formula	symmetry	measured	theory	formation energy per atom [eV atom⁻¹]
monoclinic celsian barium aluminosilicate	-	BaAl2Si2O8 (phase not stated): formation enthalpy -4222.1 kJ/mol (298 K)	DFT-r2SCAN	-3.28
Ca3AsN	Pm-3m	-	DFT-r2SCAN	-1.29
NaLiAu	Pnma	-	DFT-r2SCAN	-0.34
LuMg2S3	C2/m	-	DFT-r2SCAN	-1.69